Crystal	Symmetry	Functional	Remark	Result
PbCrO(BO3)	Pnma, orthorhombic	r2SCAN+U	-	mean atoms-in-molecules (AIM) basin volume for Pb 23.6 Å³; mean atoms-in-molecules (AIM) basin volume for Cr 7.8 Å³; mean atoms-in-molecules (AIM) basin volume for B 1.7 Å³; mean atoms-in-molecules (AIM) basin volume for O 13.1 Å³
YFe3	P63/mmc, hexagonal	r²SCAN	-	average net Bader charge per Y atom 1.50 e; average net Bader charge per Fe atom -0.50 e
La5GaTe8	I-4	r2SCAN+rVV10	-	V/N 32.2 Å³ per atom
Co3S4 (tricobalt tetrasulfide)	C2/m, monoclinic	r²SCAN	-	maximum sphere-projected spin moment 0.46 μB; mean spin-splitting energy over the uppermost 1 eV of the occupied bands 0.031 eV; average spin splitting within 1 eV above the conduction band minimum 0.039 eV; max. current spin polarization P_max 50 %; total energy of the lowest non-AM ordering minus that of the lowest AM ordering -0.9 meV per magnetic atom
RbSnCl3 (rubidium tin trichloride)	Pnma, orthorhombic	r2SCAN+rVV10	-	average net Bader charge per Rb atom 0.87 e; average net Bader charge per Sn atom 1.29 e; average net Bader charge per Cl atom -0.72 e
Hf5Ru6In	Immm, orthorhombic	r²SCAN	-	shear modulus μ 106 GPa; Young's modulus 271 GPa; Poisson's ratio σ 0.28; ρ 13.4 g cm⁻³; K 208 GPa; universal anisotropic index 0.13
AgCu2NbSe4	P-42m, tetragonal	r2SCAN+rVV10 shifted to the HSE06 gap	-	refractive index for 589 nm light polarised normal to the c axis 2.99; refractive index nc at 589 nm 2.81
Mg2ZrPt	Cmcm, orthorhombic	r²SCAN	-	V/N 19.9 Å³ per atom
Ca2PdPt3Sn4	P-4m2, tetragonal	r²SCAN	-	Pd quadrupolar coupling constant CQ (absolute value) 69.7 MHz; highest ν_NQR(Pd) 20.9 MHz
Cs2Cu2PuO6	R-3m	r²SCAN	-	net spin moment 0.00 μB/atom
AgHgSI	Pmma, orthorhombic	r2SCAN+rVV10	-	principal component of the electric field gradient at the silver site 9.65 ×10²¹ V/m²; electric field gradient asymmetry η at the silver nucleus 0.83; principal component of the electric field gradient at the sulfur site -8.71 ×10²¹ V/m²; electric field gradient asymmetry η at the sulfur nucleus 0.52; S quadrupolar coupling constant CQ (absolute value) 14.6 MHz; highest ν_NQR(S) 7.64 MHz
NaYTe4O10	P42/nbc, tetragonal	r2SCAN shifted to the HSE06 gap	-	refractive index for 589 nm light polarised normal to the c axis 1.92; refractive index nc at 589 nm 2.08
half-Heusler HfIrBi	F-43m	r²SCAN	-	L* 72; CIELAB a* 2; CIELAB b* -4; colour coordinate C* (CIELAB) 4
Ca2Ir3Ge	R-3m	r²SCAN	-	worst-axis resistivity scaling figure of merit ρ0 × λ 15.5 ×10⁻¹⁶ Ω m²
La2Ag6Al9	P6/mmm, hexagonal	r²SCAN	-	principal component of the electric field gradient at the lanthanum site 6.87 ×10²¹ V/m²; electric field gradient asymmetry η at the lanthanum nucleus 0.00; La quadrupolar coupling constant CQ (absolute value) 34.2 MHz; highest ν_NQR(La) 7.33 MHz
Na2SiTeO6	R3, rhombohedral	r²SCAN	-	calculated energy band gap 4.12 eV
CuCd(AsO4)(OH)	Pnma, orthorhombic	r²SCAN	-	net spin moment 0.00 μB/atom
Sr2Pt3AuZn4	P-4m2	r²SCAN	metallic, and in good metals electrons carry most of the heat	bulk/shear modulus ratio 5.48; longitudinal elastic wave velocity (vl) 3.35 km s⁻¹; S-wave velocity VS 1.28 km s⁻¹; average sound velocity 1.45 km s⁻¹; characteristic Debye temperature Θ 160 K; minimal lattice thermal conductivity (k_min) 0.45 W/mK
CaZr2Rh3	P4/mmm, tetragonal	r²SCAN	-	plasma frequency ωp 4.22 eV; rms Fermi velocity ⟨v_F²⟩^(1/2) 5.06 ×10⁵ m/s; figure of merit ρ0λ 15.2 ×10⁻¹⁶ Ω m²; ωp,min 3.64 eV; largest intraband plasma frequency 5.19 eV; figure of merit ρλ along the optimal transport axis 11.2 ×10⁻¹⁶ Ω m²
Sn3As2P	I4/mmm, tetragonal	r²SCAN	-	occupation n_5s per Sn atom 1.6; centre of gravity of the occupied Sn 5s states with respect to the Fermi energy -6.85 eV; occupation n_5p per Sn atom 2.1; occupation n_4s per As atom 1.7; centre of gravity of the occupied As 4s states with respect to the Fermi energy -10.88 eV; occupation n_4p per As atom 3.6
Ra4LaMn3O12	R-3m	r2SCAN+U	-	formation energy from the elements -2.60 eV per atom
FeAlSi	I4mm, tetragonal	r²SCAN	-	mean atoms-in-molecules (AIM) basin volume for Fe 14.8 Å³; mean atoms-in-molecules (AIM) basin volume for Al 5.3 Å³; mean atoms-in-molecules (AIM) basin volume for Si 16.0 Å³
Sc2NiIr	P4/mmm, tetragonal	r²SCAN	-	formation energy from the elements -0.81 eV per atom
CsNaSn2I6	R3, rhombohedral	r2SCAN+rVV10	-	calculated smallest direct band-gap energy Eg,dir 1.38 eV; calculated Eg (with SOC) 1.00 eV
C8H11ClCuN2O3S	P-1, triclinic	r2SCAN+rVV10	-	valence band edge splitting ΔEv between spin channels 0.07 eV; energy of the other spin channel's band edge above the conduction band minimum 1.59 eV
Ca3LaNi2	C2/m	r2SCAN+rVV10	-	formation energy from the elements -0.09 eV per atom
Ti4NbNi4P4	I4/m, tetragonal	r²SCAN	-	B0 201 GPa
Y2Ni3RhP4	P-4m2, tetragonal	r²SCAN	-	Ni–P nearest-neighbor distance 2.25 angstrom; Rh–P nearest-neighbor distance 2.37 angstrom; Y–P nearest-neighbor distance 2.97 angstrom
Sc2Pd2Ag	C2/c, monoclinic	r²SCAN	-	DOS at the Fermi level 0.57 per eV per atom
Tl2BaSe2	R-3m, rhombohedral	r2SCAN+rVV10 shifted to the HSE06 gap	-	n∞ 2.79; electronic dielectric constant 7.80; index of refraction n for 589 nm light 3.18; long-wavelength birefringence 0.056; birefringence at 589 nm 0.027; photon energy hν at the 1 per micron onset of direct absorption 2.52 eV
Sc4V2In3N3	C2/c, monoclinic	r²SCAN	-	Fermi-level DOS projected onto Sc 3d orbitals (per eV per Sc atom) 0.36; Fermi-level DOS projected onto V 3d orbitals (per eV per V atom) 0.86; Fermi-level DOS projected onto In 5s orbitals (per eV per In atom) 0.049; Fermi-level DOS projected onto In 5p orbitals (per eV per In atom) 0.20; Fermi-level DOS projected onto N 2p orbitals (per eV per N atom) 0.044
Na2CeCoF8	P2/m, monoclinic	r2SCAN+U	-	V/N 12.8 Å³ per atom